Computed values

With LC-ωPBE-D3(BJ)/SMD//B3LYP-D4, we obtain for the aqueous cleavage of the Si-N bond of Si(NHSiH3)3-NH2 (a cluster model of silicon nitride) by water (helped by H2PO4⁻) (3 further explicit waters, etchant at 1 mol/L, associative path) (remark: this method missed its lab check; the change with temperature is unreliable; ωB97M-V's Si-N barriers are far below those from measured etch rates) a log10 of the Eyring rate per bond in s⁻¹ (80 °C, 1 mol/L of etchant) of 4.0 and a log10 of the Eyring rate per bond in s⁻¹ (160 °C, 1 mol/L of etchant) of 4.6.

With ωB97M-V//ωB97X-D3(BJ), we obtain for the gas-phase dissociative electron attachment e⁻ + Cu(acac)(NH3) → Cu(NH3) + acac⁻ (acac: acetylacetonato) (remark: not checked against measurements) a thermochemical threshold energy at 0 K of 1.33 eV.

Calculations on a surface N atom (bonded to 3 H and Si; donating an H bond to Cl, donating an H bond to N; level with the adsorbate-free surface's top heavy atom) beside reacted HCl (split into Cl (with no bond to the surface) and H (on N)) on β-Si3N4(0001) with 6.0 NH2 and 6.0 NH per nm² (coverage 0.67 per nm²) with r2SCAN on r2SCAN+rVV10 geometries (remark: other products may be lower) yield a Bader charge of N (ground state) of -1.50 e and a Bader charge of N (with the core hole, counting its charge) of -1.43 e.

With a mean-field microkinetic model on r2SCAN+rVV10//rev-vdW-DF2 (worse than guessing on published processes), we obtain for NbSi2 thermal ALD with alternating Nb(CH3O)5 and Si3H8 pulses, Nb(CH3O)5 first, on Si-terminated NbSi2(10-12) (doses: 10 Pa for 2 s then 100 Pa for 10 s, with 5 s purges) (remark: this model missed its lab check; growth from the precursor alone may be false; the model has no sink for the precursor's carbon, so any that stays limits growth; saturation is unsure, as dense layers rebuild the surface; no growth of NbSi2, with solid SiC favoured; that may be false, as this functional puts deposition too far uphill; a gap in growth may be false, as a full layer can jam in the model) a net Nb growth per cycle (200 °C) of 0.00 atoms/nm² and a net Si growth per cycle (200 °C) of 0.00 atoms/nm².

Calculations on complex of one Al atom on an Pt site and one Pt vacancy in AlPt [P213, no. 198] with DFT-PBEsol (remark: not checked against measurements) yield a binding energy (positive if they attract) (Pt vacancy and Al on Pt's site) of 0.11 eV.

Calculations on solid Ga3(NMe2)3H6 (molecular crystal, space group P21/c, 4 formula units per primitive cell) with PBE0-D4//rev-vdW-DF2 (remark: the same calculation in rev-vdW-DF2 missed its lab check on differences between like compounds; melting and decomposition are ignored; this method overstates metal-organics' vapor pressures, on average over tenfold) yield a log10 of the vapor pressure in Pa (25 °C) of -1.7, a log10 of the vapor pressure in Pa (75 °C) of 0.6, a log10 of the vapor pressure in Pa (125 °C) of 2.4 and a sublimation temperature at a vapor pressure of 1 Torr of 390 K.

With r2SCAN+rVV10, we obtain for a surface O atom (bonded to Si, and to Al of the adsorbate; 1.8 Å below the adsorbate-free surface's top heavy atom) beside reacted AlMe2(OiPr) (inserted into a surface Si-O bond) on dried amorphous SiO2 substrate with exposed, strained silicon sites and 1.4 × 10¹⁴ free OH groups per cm² (coverage 0.69 per nm²) (remark: one small patch, and a learned potential made the glass; the surface is metastable, as it has a lower form; other products may be lower) a bond length O-Si of 1.59 Å and a bond length O-Al (to the adsorbate) of 1.74 Å.

With HSE06 on r2SCAN geometries, we obtain for an O atom (bonded to 1 In, 2 Ga and 1 Zn; 3.63 Å from the defect) at interstitial H (charge +1; as a hydroxyl; nearest metals Ga at 2.3 Å, Zn at 2.6 Å, Zn at 2.7 Å, Ga at 2.9 Å and In at 3.1 Å) in InGaZnO4 in a low-density amorphous state at 5.53 g/cm³ (remark: such values missed their lab check; a learned potential made the glass) a quadrupole coupling C_Q of ¹⁷O of -3.03 MHz.